r2SCAN+rVV10 with HSE06 band edges run on Ag2CdSnS4 (Pc), F on S's site, site 2a at 0.14 0.33 0.26, in the growth that favours it most finished: formation energy with the Fermi level at midgap = 1.00 eV
r2SCAN with HSE06 band edges run on monoclinic CaV₂O₆ (C2/m), Nd_Ca finished: FWHM at 300 K of the luminescence from hole capture by a centre of charge 0 = 0.45 eV
r2SCAN with HSE06 band edges run on sillimanite (Al2SiO5) (Pnma), interstitial Si finished: charge-state transition level (3-/4-) referenced to the VBM = 6.97 eV, charge-state transition level (3-/4-) under the CBM = 0.10 eV
HSE06 run on tetragonal YZnAsO (P4/nmm), Al_Zn (remark: further charges may be stable) finished: charge-state transition level (+/-) referenced to the VBM = 1.72 eV, charge-state transition level (+/-) under the CBM = 0.08 eV